hexagonal Fe3SnSi2 (P6/mmm) | r2SCAN | density 6.52 g cm⁻³ | energy relative to the most stable decomposition products 163 meV atom⁻¹ | cohesive energy per atom 4.47 eV/atom | DOS at the Fermi level 0.54 per eV per atom
triclinic ordered Ba0.5Ca0.5Zr4P6O24 (P-1) | r2SCAN+rVV10 | density 3.35 g cm⁻³ | energy relative to the most stable decomposition products 1 meV atom⁻¹ | cohesive energy per atom 6.36 eV/atom
orthorhombic SrCaGe (Pnma) | derived from r2SCAN and from the RPA on formation and cohesion (on r2SCAN's orbitals) | absolute deviation of the functional's formation energy E_f from the RPA value 0.058 eV/atom
CsCl-type MgPd (Pm-3m), spin-unpolarized | r2SCAN | E_form -0.72 eV/atom
orthorhombic Th3GeSi(210) surface (Cmmm) | r2SCAN | surface energy 1.39 J/m^2
Magnéli phase tetravanadium heptoxide | r2SCAN+U (remark: not an altermagnet) | spin polarisation of the current along its most favourable direction 0.00 % | maximum altermagnetic splitting ΔE_max 0.00 eV | average altermagnetic (AM) splitting of opposite-spin bands 0.000 eV
monoclinic Ba8Mn8O23 (Cm) | r2SCAN+U | shear modulus 52 GPa | elastic modulus 132 GPa
orthorhombic Tb11Ni4Zn9 (Cmmm) | r2SCAN (remark: 4f levels left out) | computed band gap Eg 0.00 eV
monoclinic AlSI (P21/m) | HSE06 | computed minimum vertical gap between the valence and conduction bands 2.45 eV
BaRh2Cu (R-3m) | r2SCAN | E_form -0.11 eV/atom
dimorphite (tetraarsenic trisulfide) (Pnma), (011) face | r2SCAN+D4 (remark: perhaps lowered by a distortion) | surface energy 0.14 J/m^2
monoclinic HfWO4(111) surface (P2/c) | r2SCAN (remark: perhaps lowered by a distortion) | surface energy 0.75 J/m^2
monoclinic lithium metaplumbate (C2/c) | r2SCAN | compression modulus 92 GPa
C14 TiZn2 (P63/mmc), (10-13) surface | r2SCAN | surface energy 1.77 J/m^2
MgPd4Au4 (I4/mmm), (110) surface | r2SCAN | surface energy 1.24 J/m^2
rhombohedral RbScSe2 (R-3m) | r2SCAN | E_form -1.85 eV/atom